At the r2SCAN meta-GGA level, an O atom (bonded to 1 In and 2 Ga; 3.04 Å from the defect) at interstitial H (charge -1; as a hydroxyl; nearest metals Zn at 2.3 Å, In at 2.5 Å, Zn at 2.6 Å, In at 2.8 Å and In at 2.8 Å) in a-In–Ga–Zn–O with cation ratio In:Ga:Zn = 2:1:3 (remark: not checked against measurements; a learned potential made the glass; it may ionize in a larger cell; metals trap two of the electrons, and in HSE06 such forms are almost never as stable as charge +1; without the cell's charged background, about 0.2 eV higher per unit of positive charge; with the core hole its sign may differ) shows an O 1s binding energy shift without final-state effects, relative to the O average in the defect-free film of 0.02 eV and an initial-state ΔBE(O 1s) vs. the same atom without the defect of -0.01 eV.
At the r2SCAN meta-GGA level, an O atom (bonded to 1 Ga and 2 Zn; to 1 Ga and 3 Zn without the defect; 2.58 Å from the defect) at an O vacancy (charge 0; the missing O was bonded to 4 Zn; nearest metals Zn at 1.8 Å, Zn at 1.8 Å, Zn at 1.9 Å, Zn at 3.0 Å and Ga at 3.3 Å) in amorphous Ga-Zn oxide (Ga:Zn = 1:1) (remark: not checked against measurements; a learned potential made the glass; with the core hole its sign may differ) shows an O 1s binding energy shift without final-state effects, relative to the O average in the defect-free film of 0.06 eV and an initial-state ΔBE(O 1s) vs. the same atom without the defect of -0.11 eV.
According to r2SCAN meta-GGA, an O atom (bonded to 3 Ga; 3.65 Å from the defect) at interstitial H (charge -1; as a hydroxyl; nearest metals Ga at 2.4 Å, Zn at 2.6 Å, Zn at 2.7 Å, Zn at 3.1 Å and Ga at 3.2 Å) in amorphous gallium-zinc oxide (2:1 Ga:Zn) (remark: not checked against measurements; a learned potential made the glass; metals trap two of the electrons; without the cell's charged background, about 0.2 eV higher per unit of positive charge; with the core hole its sign may differ) has an O 1s binding energy shift without final-state effects, relative to the O average in the defect-free film of 0.42 eV and an initial-state ΔBE(O 1s) vs. the same atom without the defect of 0.18 eV.
According to r2SCAN meta-GGA, an O atom (bonded to 2 Ga and 2 Zn; to 2 Ga and 1 Zn without the defect; 2.62 Å from the defect) at an O vacancy holding two H (charge 0; as two H on metals; the missing O was bonded to 3 Ga; nearest metals Ga at 1.7 Å, Ga at 1.9 Å, Ga at 2.1 Å, Zn at 2.9 Å and Ga at 3.0 Å) in amorphous Ga-Zn oxide (Ga:Zn = 5:1) (remark: not checked against measurements; a learned potential made the glass; with the core hole its sign may differ) has an O 1s binding energy shift without final-state effects, relative to the O average in the defect-free film of -0.72 eV and an initial-state ΔBE(O 1s) vs. the same atom without the defect of -0.08 eV.
At the r2SCAN meta-GGA level, an O atom (bonded to 1 In and 2 Ga; 2.45 Å from the defect) at interstitial H (charge +1; as a hydroxyl; nearest metals Zn at 2.3 Å, Zn at 2.4 Å, Ga at 2.4 Å, Ga at 2.5 Å and In at 3.0 Å) in amorphous In-Ga-Zn oxide (In:Ga:Zn = 2:3:1) (remark: not checked against measurements; a learned potential made the glass; without the cell's charged background, about 0.2 eV higher per unit of positive charge; with the core hole its sign may differ) shows an O 1s binding energy shift without final-state effects, relative to the O average in the defect-free film of -0.23 eV and an initial-state ΔBE(O 1s) vs. the same atom without the defect of 0.02 eV.
At the r2SCAN meta-GGA level, an O atom (bonded to 3 Ga; 2.97 Å from the defect) at an O vacancy with one H 2.8 Å away (charge -1; as H on metal; the missing O was bonded to 3 Ga; the metals nearest to the vacant site are Ga at 1.5 Å, Ga at 1.7 Å, Ga at 2.2 Å, Ga at 3.2 Å and Ga at 3.3 Å) in amorphous In-Ga oxide (In:Ga = 1:5) (remark: not checked against measurements; a learned potential made the glass; metals trap two of the electrons, and in HSE06 such forms are almost never as stable as charge +1; without the cell's charged background, about 0.2 eV higher per unit of positive charge; with the core hole its sign may differ) shows an O 1s binding energy shift without final-state effects, relative to the O average in the defect-free film of -0.23 eV and an initial-state ΔBE(O 1s) vs. the same atom without the defect of -0.10 eV.
According to r2SCAN meta-GGA, an O atom (bonded to 2 In and 1 Ga; 2.95 Å from the defect) at interstitial H (charge -1; as H on metal; nearest metals In at 1.8 Å, In at 2.7 Å, Zn at 2.8 Å, Zn at 2.9 Å and Zn at 3.5 Å) in a-In–Ga–Zn–O with cation ratio In:Ga:Zn = 2:1:1 (remark: not checked against measurements; a learned potential made the glass; usually not the lowest form at this charge; without the cell's charged background, about 0.2 eV higher per unit of positive charge; with the core hole its sign may differ) has an O 1s binding energy shift without final-state effects, relative to the O average in the defect-free film of 0.09 eV and an initial-state ΔBE(O 1s) vs. the same atom without the defect of 0.01 eV.
At the r2SCAN meta-GGA level, an O atom (bonded to 1 Ga and 2 Zn; to 1 Ga and 3 Zn without the defect; 3.67 Å from the defect) at interstitial H (charge +1; as a hydroxyl; nearest metals Zn at 2.4 Å, Zn at 2.4 Å, Zn at 2.5 Å, Zn at 2.6 Å and Zn at 2.8 Å) in amorphous gallium-zinc oxide (1:5 Ga:Zn) (remark: not checked against measurements; a learned potential made the glass; includes a lasting rearrangement of the glass; without the cell's charged background, about 0.2 eV higher per unit of positive charge; with the core hole its sign may differ) shows an O 1s binding energy shift without final-state effects, relative to the O average in the defect-free film of -0.43 eV and an initial-state ΔBE(O 1s) vs. the same atom without the defect of -0.22 eV.
According to r2SCAN meta-GGA, an O atom (bonded to 1 Ga and 3 Zn; 2.94 Å from the defect) at an O vacancy with one H 2.2 Å away (charge -1; as H on metal; the missing O was bonded to 1 In, 1 Ga and 1 Zn; the metals nearest to the vacant site are In at 1.6 Å, Ga at 1.7 Å, Zn at 2.5 Å, Zn at 2.7 Å and Ga at 3.7 Å) in glassy InGaZnO<sub>4</sub> (remark: not checked against measurements; a learned potential made the glass; metals trap two of the electrons, and in HSE06 such forms are almost never as stable as charge +1; without the cell's charged background, about 0.2 eV higher per unit of positive charge; with the core hole its sign may differ) has an O 1s binding energy shift without final-state effects, relative to the O average in the defect-free film of 0.49 eV and an initial-state ΔBE(O 1s) vs. the same atom without the defect of 0.22 eV.
At the r2SCAN meta-GGA level, an O atom (bonded to 3 Ga; 3.29 Å from the defect) at an O vacancy holding two H (charge +2; as one H on metal and a hydroxyl; the missing O was bonded to 2 Ga and 1 Zn; nearest metals Ga at 1.9 Å, Ga at 2.2 Å, Zn at 2.6 Å, Ga at 3.0 Å and Ga at 3.6 Å) in amorphous In-Ga-Zn oxide (In:Ga:Zn = 1:4:1) (remark: not checked against measurements; a learned potential made the glass; without the cell's charged background, about 0.2 eV higher per unit of positive charge; with the core hole its sign may differ) shows an O 1s binding energy shift without final-state effects, relative to the O average in the defect-free film of 0.74 eV and an initial-state ΔBE(O 1s) vs. the same atom without the defect of 0.16 eV.
According to r2SCAN meta-GGA, an O atom (of a hydroxyl; neighbours In at 2.14 Å (which has 6 O), In at 2.21 Å (5 O); H at 0.985 Å; 0.99 Å from the defect) at interstitial H (charge -1; as a hydroxyl; nearest metals In at 2.6 Å, In at 2.7 Å, In at 2.7 Å, In at 3.0 Å and In at 3.1 Å) in a-In–Ga–Zn–O with cation ratio In:Ga:Zn = 4:1:1 (remark: not checked against measurements; a learned potential made the glass; it may ionize in a larger cell; metals trap two of the electrons, and in HSE06 such forms are almost never as stable as charge +1; without the cell's charged background, about 0.2 eV higher per unit of positive charge; with the core hole its sign may differ) has an O 1s binding energy shift without final-state effects, relative to the O average in the defect-free film of 0.37 eV and an initial-state ΔBE(O 1s) vs. the same atom without the defect of 0.29 eV.
According to r2SCAN meta-GGA, an O atom (bonded to 1 In, 1 Ga and 1 Zn; 3.10 Å from the defect) at interstitial H (charge -1; as a hydroxyl; nearest metals Zn at 2.5 Å, Ga at 2.5 Å, Ga at 2.6 Å, Zn at 2.9 Å and Ga at 3.1 Å) in amorphous In-Ga-Zn oxide (In:Ga:Zn = 1:2:1) (remark: not checked against measurements; a learned potential made the glass; it may ionize in a larger cell; metals trap two of the electrons, and in HSE06 such forms are almost never as stable as charge +1; includes a lasting rearrangement of the glass; without the cell's charged background, about 0.2 eV higher per unit of positive charge; with the core hole its sign may differ) has an O 1s binding energy shift without final-state effects, relative to the O average in the defect-free film of -0.52 eV and an initial-state ΔBE(O 1s) vs. the same atom without the defect of -0.33 eV.
At the r2SCAN meta-GGA level, an O atom (bonded to 3 In and 1 Ga; 2.77 Å from the defect) at an O vacancy holding one H (charge -1; as H on metal; the missing O was bonded to 2 In and 1 Ga; nearest metals In at 1.9 Å, In at 2.0 Å, Ga at 2.8 Å, In at 3.4 Å and In at 3.4 Å) in amorphous indium-gallium oxide (2:1 In:Ga) (remark: not checked against measurements; a learned potential made the glass; it may ionize in a larger cell; metals trap two of the electrons, and in HSE06 such forms are almost never as stable as charge +1; includes a lasting rearrangement of the glass; without the cell's charged background, about 0.2 eV higher per unit of positive charge; with the core hole its sign may differ) shows an O 1s binding energy shift without final-state effects, relative to the O average in the defect-free film of -0.13 eV and an initial-state ΔBE(O 1s) vs. the same atom without the defect of -0.09 eV.
According to r2SCAN meta-GGA, an O atom (bonded to 2 In and 1 Ga; 2.63 Å from the defect) at an O vacancy with two H 2.1 and 4.1 Å away (charge +2; as one H on metal and a hydroxyl; the missing O was bonded to 1 In and 2 Ga; the metals nearest to the vacant site are Ga at 2.4 Å, In at 2.5 Å, Ga at 2.6 Å, In at 3.2 Å and In at 3.3 Å) in a-In–Ga–Zn–O with cation ratio In:Ga:Zn = 3:2:1 (remark: not checked against measurements; a learned potential made the glass; without the cell's charged background, about 0.2 eV higher per unit of positive charge; with the core hole its sign may differ) has an O 1s binding energy shift without final-state effects, relative to the O average in the defect-free film of 0.19 eV and an initial-state ΔBE(O 1s) vs. the same atom without the defect of 0.63 eV.
According to r2SCAN meta-GGA, an O atom (neighbours Zn at 1.91 Å (which has 4 O), Zn at 2.05 Å (5 O), In at 2.16 Å (5 O), In at 2.42 Å (5 O); 2.99 Å from the defect) at an O vacancy holding two H (charge 0; as two H on metals; the missing O was bonded to 2 In and 2 Zn; nearest metals Zn at 1.8 Å, In at 2.2 Å, In at 2.4 Å, Zn at 2.6 Å and Ga at 3.3 Å) in a-In–Ga–Zn–O with cation ratio In:Ga:Zn = 1:1:2 (remark: not checked against measurements; a learned potential made the glass; with the core hole its sign may differ) has an O 1s binding energy shift without final-state effects, relative to the O average in the defect-free film of -0.54 eV and an initial-state ΔBE(O 1s) vs. the same atom without the defect of 0.39 eV.
At the r2SCAN meta-GGA level, an O atom (of a hydroxyl; neighbours Ga at 1.88 Å (which has 4 O), Ga at 1.96 Å (6 O); H at 0.978 Å; 0.98 Å from the defect) at interstitial H (charge +1; as a hydroxyl; nearest metals Ga at 2.4 Å, Ga at 2.5 Å, Ga at 2.5 Å, Ga at 2.6 Å and Ga at 3.0 Å) in glassy Ga<sub>2</sub>O<sub>3</sub> (remark: not checked against measurements; a learned potential made the glass; without the cell's charged background, about 0.2 eV higher per unit of positive charge; with the core hole its sign may differ) shows an O 1s binding energy shift without final-state effects, relative to the O average in the defect-free film of 0.75 eV and an initial-state ΔBE(O 1s) vs. the same atom without the defect of 1.37 eV.
According to r2SCAN meta-GGA, an O atom (bonded to 2 Ga and 1 Zn; 3.53 Å from the defect) at interstitial H (charge -1; as H on metal; nearest metals Zn at 1.7 Å, Ga at 1.9 Å, Ga at 2.8 Å, In at 2.8 Å and Zn at 2.9 Å) in a-In–Ga–Zn–O with cation ratio In:Ga:Zn = 1:3:6 (remark: not checked against measurements; a learned potential made the glass; usually not the lowest form at this charge; without the cell's charged background, about 0.2 eV higher per unit of positive charge; with the core hole its sign may differ) has an O 1s binding energy shift without final-state effects, relative to the O average in the defect-free film of 0.20 eV and an initial-state ΔBE(O 1s) vs. the same atom without the defect of -0.20 eV.
According to r2SCAN meta-GGA, an O atom (bonded to 2 In, 1 Ga and 1 Zn; to 3 In and 1 Ga without the defect; 2.40 Å from the defect) at an O vacancy holding two H (charge +2; as one H on metal and a hydroxyl; the missing O was bonded to 2 Ga and 1 Zn; nearest metals Ga at 1.8 Å, Zn at 1.9 Å, Ga at 2.8 Å, Ga at 3.2 Å and In at 3.5 Å) in a-In–Ga–Zn–O with cation ratio In:Ga:Zn = 10:1:1 (remark: not checked against measurements; a learned potential made the glass; without the cell's charged background, about 0.2 eV higher per unit of positive charge; with the core hole its sign may differ) has an O 1s binding energy shift without final-state effects, relative to the O average in the defect-free film of 0.75 eV and an initial-state ΔBE(O 1s) vs. the same atom without the defect of 0.53 eV.
At the r2SCAN meta-GGA level, an O atom (bonded to 3 Ga; 3.95 Å from the defect) at interstitial H (charge +1; as a hydroxyl; nearest metals Ga at 2.6 Å, Ga at 2.6 Å, Ga at 2.7 Å, Ga at 3.1 Å and In at 3.3 Å) in amorphous indium-gallium oxide (1:2 In:Ga) (remark: not checked against measurements; a learned potential made the glass; includes a lasting rearrangement of the glass; without the cell's charged background, about 0.2 eV higher per unit of positive charge; with the core hole its sign may differ) shows an O 1s binding energy shift without final-state effects, relative to the O average in the defect-free film of 0.33 eV and an initial-state ΔBE(O 1s) vs. the same atom without the defect of 0.12 eV.
At the r2SCAN meta-GGA level, an O atom (bonded to 1 In and 3 Zn; 3.38 Å from the defect) at interstitial H (charge +1; as a hydroxyl; nearest metals Zn at 2.4 Å, Zn at 2.4 Å, Zn at 2.4 Å, Zn at 2.6 Å and In at 2.7 Å) in a-In–Ga–Zn–O with cation ratio In:Ga:Zn = 1:1:4 (remark: not checked against measurements; a learned potential made the glass; includes a lasting rearrangement of the glass; without the cell's charged background, about 0.2 eV higher per unit of positive charge; with the core hole its sign may differ) shows an O 1s binding energy shift without final-state effects, relative to the O average in the defect-free film of 0.49 eV and an initial-state ΔBE(O 1s) vs. the same atom without the defect of 0.25 eV.
According to r2SCAN meta-GGA, an O atom (bonded to 3 In; 3.61 Å from the defect) at an O vacancy holding one H (charge +1; as H on metal; the missing O was bonded to 2 In and 2 Zn; nearest metals Zn at 2.0 Å, In at 2.1 Å, Zn at 2.1 Å, In at 2.5 Å and Zn at 2.9 Å) in amorphous In-Zn oxide (In:Zn = 1:2) (remark: not checked against measurements; a learned potential made the glass; without the cell's charged background, about 0.2 eV higher per unit of positive charge; with the core hole its sign may differ) has an O 1s binding energy shift without final-state effects, relative to the O average in the defect-free film of -0.47 eV and an initial-state ΔBE(O 1s) vs. the same atom without the defect of 0.01 eV.
According to r2SCAN meta-GGA, an O atom (bonded to 1 In, 1 Ga and 1 Zn; 3.84 Å from the defect) at an O vacancy with one H 3.5 Å away (charge -1; as H on metal; the missing O was bonded to 1 In, 1 Ga and 1 Zn; the metals nearest to the vacant site are Zn at 1.7 Å, In at 1.9 Å, In at 2.4 Å, Zn at 3.3 Å and In at 3.4 Å) in a-In–Ga–Zn–O with cation ratio In:Ga:Zn = 2:1:2 (remark: not checked against measurements; a learned potential made the glass; it may ionize in a larger cell; metals trap two of the electrons, and in HSE06 such forms are almost never as stable as charge +1; without the cell's charged background, about 0.2 eV higher per unit of positive charge; with the core hole its sign may differ) has an O 1s binding energy shift without final-state effects, relative to the O average in the defect-free film of -0.30 eV and an initial-state ΔBE(O 1s) vs. the same atom without the defect of 0.01 eV.
According to r2SCAN meta-GGA, an O atom (neighbours Ga at 1.93 Å (which has 4 O), In at 2.11 Å (5 O), In at 2.21 Å (6 O), In at 2.24 Å (6 O)) in amorphous In-Ga oxide (In:Ga = 3:1) (defect-free, quenched sample 5) (remark: not checked against measurements; a learned potential made the glass) has an O 1s binding energy shift without final-state effects, relative to the O average in the defect-free film of 0.73 eV.
According to r2SCAN meta-GGA, an O atom (bonded to 1 In and 2 Zn; 1.86 Å from the defect) at an O vacancy holding two H (charge +2; as one H on metal and a hydroxyl; the missing O was bonded to 4 Zn; nearest metals Zn at 1.9 Å, Zn at 1.9 Å, Zn at 2.1 Å, Zn at 3.2 Å and Zn at 3.4 Å) in amorphous indium-zinc oxide (1:3 In:Zn) (remark: not checked against measurements; a learned potential made the glass; without the cell's charged background, about 0.2 eV higher per unit of positive charge; with the core hole its sign may differ) has an O 1s binding energy shift without final-state effects, relative to the O average in the defect-free film of -0.01 eV and an initial-state ΔBE(O 1s) vs. the same atom without the defect of 0.24 eV.